Calculated properties

AlN (wurtzite, P6_3mc), (0001) film with ε_xx = ε_yy = -3% in the film plane, single domain; r²SCAN (remark: not checked against measurements); piezoelectric tensor element e33: 0.98 C/m2; piezoelectric tensor element e31: -0.75 C/m2; piezoelectric tensor element e15: -0.52 C/m2; e31,f: -0.98 C/m2
polar orthorhombic (Pca21) Hf0.5Zr0.5O2 with Ce on 6.25% of the cation sites, (001) film at +2% biaxial strain, one quasi-random Hf15Zr15Ce2O64 cell, single domain, axis 1 the long one and 3 along the polarization as counted from fluorite; r²SCAN (remark: not checked against measurements); piezoelectric tensor element e33: -2.18 C/m2; piezoelectric tensor element e31: -3.50 C/m2; piezoelectric tensor element e32: -2.14 C/m2; piezoelectric tensor element e15: -0.63 C/m2; piezoelectric tensor element e24: 0.44 C/m2
polar orthorhombic (Pca21) ZrO2 with N on 1.56% of the anion sites and F on 1.56% of the anion sites, zero stress, Zr32O62NF supercell, single domain, axis 1 ∥ long axis, axis 3 ∥ P (fluorite reference); HSE (remark: not checked against measurements); piezoelectric tensor element e33: -1.27 C/m2; piezoelectric tensor element e31: -1.94 C/m2; piezoelectric tensor element e32: -1.73 C/m2; piezoelectric tensor element e15: -0.33 C/m2; piezoelectric tensor element e24: 0.61 C/m2
wurtzite GaN doped with Hf (12.5% of cation sites), charge-compensated by cation vacancies (4.17% of cation sites), fully relaxed, single Ga40Hf6N48 SQS, single domain; GGA-PBEsol (remark: not checked against measurements); piezoelectric tensor element e33: 1.30 C/m2; piezoelectric tensor element e31: -0.37 C/m2; piezoelectric tensor element e15: -0.25 C/m2; e31,f: -0.83 C/m2